| crystal | symmetry | method | static dielectric constant | observed |
|---|---|---|---|---|
| delta-O3SiSr | - | PBE0 | 8.2 | O3SiSr (C2/c): static permittivity = 7 (approximate value) |
| BaO5Zr2 | Pnma | r2SCANh | 15.9 | - |
| B2NiO6Pb | R-3 | r2SCAN+U, with HSE06's ε∞ | 9.6 | - |
| AgScSe2 | P-3m1 | r2SCANh | 21.9 | - |
| O7Sc2Ti2 | C2/m | r2SCAN meta-GGA | 15.1 | - |
| CuGaTe4Zn2 | I-42m | r2SCANh | 10.7 | - |
| SeSi | Cmcm | B3LYP | 5.2 | - |
| Ni2GeO4 | Fd-3m | r2SCAN+U, with HSE06's ε∞ | 8.6 | - |
| O4SnV | Cmmm | r2SCAN+U, with HSE06's ε∞ | 40.6 | - |
| Mg2Zr3O8 | P63mc | r2SCANh | 15.9 | - |
| MgPt3O6 | Cmmm | HSE06 hybrid DFT | 11.6 | - |
| CuNa2P | Cmcm | r2SCAN+rVV10 | 14.2 | - |